First-principles data

* Al<sub>2</sub>RhIrFe<sub>2</sub>Ti<sub>2</sub> (No. 115), neutral Ir monovacancy, 32 atoms per supercell, pure elements as reference: PBEsol E<sub>form</sub> 3.59 eV
* MnMo<sub>6</sub>Te<sub>6</sub> (No. 12), neutral O at an interstitial site, 26 atoms per supercell, pure elements as reference: r²SCAN+rVV10 (remark: not the ground state) E<sub>form</sub> -0.35 eV
* Mg4Pd3Au (R-3m), neutral Pd-on-Au antisite, 32-atom cell, from the pure elements: GAM (remark: doubtful: it includes the strain energy of another functional's geometry) E<sub>form</sub> -0.66 eV
* PtNbGe (No. 187), neutral antisite Ge on the Nb sublattice, 36 atoms per supercell, pure elements as reference: MS0 (remark: doubtful: it includes the strain energy of another functional's geometry) E<sub>form</sub> 1.52 eV